## CsRb2InBr4 (P2/m), +3.6% uniaxial strain parallel to [010]
DFT-r2SCAN results
frequency of the lowest Γ-point optical mode (negative values denote imaginary frequencies): -26.56 cm^-1
average high-frequency dielectric constant: 2.890
orientationally averaged refractive index in the long-wavelength limit: 1.700

## CsBa2F5 (I4/mmm)
WC results
frequency of the lowest Γ-point optical mode (negative values denote imaginary frequencies): -76.24 cm^-1

## Hf2AlC (R-3m)
DFT-PBEsol results
frequency of the lowest Γ-point optical mode (negative values denote imaginary frequencies): 134.3 cm^-1
phonon-induced electrical resistivity parallel to the basal plane at room temperature: 11.91 μΩ·cm
ρc (phonon-limited, 300 K): 54.26 μΩ·cm
e-ph coupling constant: 0.248
electron mean free path at room temperature: 11.96 nm

## InAl2N3 (P-3m1), +2% uniaxial strain parallel to [1-100]
DFT-r2SCAN results
frequency of the lowest Γ-point optical mode (negative values denote imaginary frequencies): 155.4 cm^-1
average lattice thermal conductivity at room temperature: 12.58 W/(m·K)
κph(300 K) perpendicular to the c axis: 13.04 W/(m·K)
κL,c(300 K): 11.64 W/(m·K)
orientation-averaged phonon thermal conductivity at room temperature for isotopically pure material: 12.59 W/(m·K)

## Ti4GaAlN2 (P-6m2)
DFT-PBEsol results
frequency of the lowest Γ-point optical mode (negative values denote imaginary frequencies): 105.3 cm^-1
phonon-induced electrical resistivity parallel to the basal plane at room temperature: 19.30 μΩ·cm
ρc (phonon-limited, 300 K): 26.86 μΩ·cm
e-ph coupling constant: 0.276
electron mean free path at room temperature: 7.921 nm

## VPt2Ag (P4/mmm)
DFT-r2SCAN results
frequency of the lowest Γ-point optical mode (negative values denote imaginary frequencies): 82.09 cm^-1

## LaAuSO2 (P21)
DFT-PBEsol results
frequency of the lowest Γ-point optical mode (negative values denote imaginary frequencies): 43.82 cm^-1

## ordered MgSe0.75Te0.25 (Cm), -0.5% uniaxial strain parallel to [010]
DFT-r2SCAN results
frequency of the lowest Γ-point optical mode (negative values denote imaginary frequencies): 50.24 cm^-1
average high-frequency dielectric constant: 4.460
orientationally averaged refractive index in the long-wavelength limit: 2.112